{"compound": "MnBeS2", "space_group": "R3m, #160", "method": "r2SCAN meta-GGA", "mean atomic volume [A^3/atom]": 17.5}